First-principles data

At the TASK on r2SCAN geometries level, 1.5×10²¹ cm⁻³ Sb-doped Si3Ge (P-4m2 host, Ge-site dopant fraction 12.5%) (long-range-ordered alloy, regularly spaced neutral dopants, constrained to the pristine r2SCAN cell, no SO coupling) (remark: the same calculation in HSE06 missed its lab check) shows a Drude effective mass of the dopant-free host with as many conduction electrons, modelled with rigid bands of 0.453 mₑ and a bare plasma energy for the same number of electrons in the rigid bands of the undoped host of 2.14 eV. At the HSE06 on r2SCAN geometries level, SiGe (F-43m) at a substitutional P doping level of 7.3×10²⁰ cm⁻³ (Si-site dopant fraction x = 3.12%) (long-range-ordered alloy, regularly spaced neutral dopants, constrained to the pristine r2SCAN cell, no SO coupling) (remark: this method missed its lab check) shows a Drude effective mass of the dopant-free host with as many conduction electrons, modelled with rigid bands of 0.361 mₑ and a bare plasma energy for the same number of electrons in the rigid bands of the undoped host of 1.67 eV. At the r2SCAN on r2SCAN+rVV10 geometries level, P-substituted 2H-MoSe2 (P63/mmc, 1.56% of Se replaced, N_P = 5.0×10²⁰ cm⁻³) (layered bulk crystal, periodic neutral dopants, pristine r2SCAN+rVV10 cell, no SOC) (remark: the same calculation in HSE06 missed its lab check) shows a plasma effective mass of holes (undoped host, rigid bands, same carrier density) of 0.997 mₑ and a ħω_p (unscreened, undoped host in the RBA, equal hole density) of 0.835 eV. According to LAK on r2SCAN+rVV10 geometries, 2H-MoSe2 (P63/mmc) with Ta on 3.12% of the Mo sites (5.0×10²⁰ cm⁻³) (bulk layered crystal, periodic array of neutral dopants, at the undoped r2SCAN+rVV10 lattice, no spin-orbit coupling) (remark: the same calculation in HSE06 missed its lab check) has a plasma effective mass of holes (undoped host, rigid bands, same carrier density) of 0.987 mₑ and a ħω_p (unscreened, undoped host in the RBA, equal hole density) of 0.840 eV. At the r2SCAN level, SiGe (F-43m) at a substitutional Bi doping level of 7.3×10²⁰ cm⁻³ (Si-site dopant fraction x = 3.12%) (long-range-ordered alloy, regularly spaced neutral dopants, constrained to the pristine r2SCAN cell, no SO coupling) (remark: the same calculation in HSE06 missed its lab check) shows a Drude effective mass of the dopant-free host with as many conduction electrons, modelled with rigid bands of 0.370 mₑ and a bare plasma energy for the same number of electrons in the rigid bands of the undoped host of 1.65 eV. According to TASK on r2SCAN geometries, 3C-SiC (F-43m) with Sb on 6.25% of the Si sites (3.0×10²¹ cm⁻³) (periodic array of neutral dopants, at the undoped r2SCAN lattice, no spin-orbit coupling) (remark: the same calculation in HSE06 missed its lab check) has a Drude effective mass of the dopant-free host with as many conduction electrons, modelled with rigid bands of 0.385 mₑ and a bare plasma energy for the same number of electrons in the rigid bands of the undoped host of 3.29 eV. According to LAK on r2SCAN geometries, F-43m 3C-SiC with 1.56% N occupancy of the C site (7.6×10²⁰ cm⁻³) (neutral dopants in a periodic supercell, undoped r2SCAN lattice parameters, without SOC) (remark: the same calculation in HSE06 missed its lab check) has a Drude effective mass of the dopant-free host with as many conduction electrons, modelled with rigid bands of 0.352 mₑ and a bare plasma energy for the same number of electrons in the rigid bands of the undoped host of 1.72 eV. At the LAK on r2SCAN geometries level, Si3Ge (space group P-4m2) with substitutional P occupying 3.12% of the Ge sublattice (3.8×10²⁰ atoms/cm³) (long-range-ordered alloy, regularly spaced neutral dopants, constrained to the pristine r2SCAN cell, no SO coupling) (remark: the same calculation in HSE06 missed its lab check) shows a Drude effective mass of the dopant-free host with as many conduction electrons, modelled with rigid bands of 0.440 mₑ and a bare plasma energy for the same number of electrons in the rigid bands of the undoped host of 1.09 eV.